Simulation summary

| crystal | symmetry | case | method | remark | average relaxation-induced bond strain with respect to the ideal as-cut geometry [%] | largest center-to-center distance between atoms across the nanowire [Å] |
|---|---|---|---|---|---|---|
| WC | P-6m2 | free-standing 0.87 nm diameter [0001] nanowire, 16 atoms per repeat, as W8C8 | r2SCAN | magnetic here, unlike the bulk, perhaps spuriously | -2.7 | 8.1 |
| NiSi | Pnma | free-standing 0.47 nm diameter [001] nanowire, 8 atoms per repeat, as Ni4Si4 | r2SCAN | magnetic here, unlike the bulk, perhaps spuriously | -4.0 | 3.4 |
| CuAl2 | I4/mcm | free-standing 0.83 nm diameter [001] nanowire, 18 atoms/cell, cell formula Al12Cu6 | r2SCAN | - | -1.0 | 7.1 |
| Co | Fm-3m | free-standing 0.48 nm diameter [100] nanowire, 6 atoms/cell | PBEsol | - | -4.5 | 3.7 |